Computed values

Formula & System & Theory & Remark & Thermochemical onset at 0 K [eV] \\
\hline
gas-phase dissociative electron attachment e⁻ + Co(C2Me2)(CO)2(NO) → Co(C2Me2)(CO)2 + NO⁻ & C2Me2: 2-butyne & ωB97M-V//ωB97X-D3(BJ) & not checked against measurements; spin-contaminated & 0.72 \\
gas-phase dissociative electron attachment e⁻ + P(iPr)3 → P(iPr)2⁻ + iPr & - & PBE0-D3(BJ)//ωB97X-D3(BJ) & not checked against measurements & 1.81 \\